Computed values

monoclinic Ca₅SrP₃At₃ [#8], pressurized to 1.5 GPa by optPBE-vdW => calculated smallest direct gap 1.937 eV
orthorhombic ordered Ga₀.₅Al₁.₅NP [#35] by r²SCAN => volume 15.0 Å³ per atom
trigonal Al₂GaN₃ [#164], under uniaxial strain of +2% in the [112̄0] direction, other dimensions fixed by LDA => energy relative to the unstrained cell 5.931 meV/atom, uniaxial stress, positive in tension 11.18 GPa
tetragonal GaB₂N₂P [#119], biaxial ε_∥ = +2.4%, (001) plane by PET-OMat-S (machine-learned potential) (remark: without LO-TO splitting) => top optical phonon 859 cm⁻¹
trigonal WAlYO₆ [#149] by HSE => calculated smallest direct gap 4.764 eV
LaIr2 [Fd-3m] by HSE => lowest optical phonon at the zone centre (negative if imaginary) 61.10 cm⁻¹
tetragonal W₂Ca₃As₆ [#139] by PET-OMat-S (machine-learned potential) => energy of formation -0.41 eV per atom
hexagonal Ga₃Zn₂Sr [#191] by vdW-DF3-opt1 => energy of formation -0.27 eV per atom